Simulation summary

| Compound | Symmetry | Case | Method | Theoretical band-gap energy [eV] | observed |
|---|---|---|---|---|---|
| intermetallic Ti2V3Mo | R-3m | - | DFT-HSE06 | 0.00 | - |
| C26H12Se8 | P-1 | on the lattice of C26H12S8 | vdW-DF-cx | 1.08 | - |
| LiAgCrO4 (lithium silver chromium oxide) | I-4 | - | DFT-r2SCAN | 1.64 | - |
| intermetallic Nb2Pt | P4/nmm | - | DFT-PBEsol | 0.00 | Nb2Pt (P42/mnm): band gap = 0 eV (a metal, no gap) |
| BBi2Ni6 | Fm-3m | - | DFT-PBEsol | 0.00 | - |
| Sr3Mn2FeO9 (strontium manganese iron oxide) | P3m1 | - | DFT-HSE06 | 0.00 | - |
| Fe2Ni3Ge (iron nickel germanide) | P-3m1 | at 4.5 GPa | DFT-r2SCAN | 0.00 | - |
| AsPS4Te2 | P1 | - | B3LYP | 2.02 | - |
| F5I | Cmc21 | - | GLLB-SC | 7.53 | - |
| SrPbMo2O8 (strontium lead molybdenum oxide) | I-4 | +1.6% uniaxial strain along [001], other dimensions held | RS-DDH | 5.10 | - |
| SnS2 | Fd-3m | at 1 GPa | DFT-PBEsol | 1.01 | SnS2 (2H) at ambient pressure: band gap = 2.18 eV |
| ZrPt2Se6 (zirconium platinum selenide) | C2/m | - | rev-vdW-DF2 | 0.28 | - |
| CS2 | Pa-3 | - | TM | 3.24 | - |
| TaAs2 (tantalum arsenide) | C2/m | +1.5% uniaxial strain along [010] | SOGGA | 0.00 | - |
| Se2Si | I-42d | at 6 GPa | DD-RSH-CAM | 2.75 | Se2Si (phase not stated) at ambient pressure: band gap = 2.4 eV |
| intermetallic Ni5In3 | Cmmm | +0.8% biaxial strain in the (010) plane | HSEsol | 0.00 | - |
| tetragonal CaO3Ti | - | +2.4% uniaxial strain along [100], other dimensions held | DFT-PBEsol | 2.24 | unstrained CaO3Ti (Pnma): band gap = 3.62 eV |
| GeNb2Se2 | R-3m | -3.6% uniaxial strain along [1-100] | r2SCAN+rVV10 | 0.00 | - |
| C18H12P4 | P-1 | at 3 GPa | HSE06+D3 | 0.73 | - |
| BNH5F | Cmc21 | - | HSE06+D3 | 7.65 | - |
| ordered TiSe2.5S0.5 | Pm | - | HSEsol | 0.52 | - |
| Se2Te2TiZr | P3m1 | at 1.5 GPa | HSE06+D3(BJ) | 0.00 | - |
| double perovskite Ba2MgO6U | - | +1% biaxial strain in the (111) plane | DFT-HSE06 | 3.92 | - |
| S2SeZn3 | P63mc | - | B3PW91 | 3.15 | - |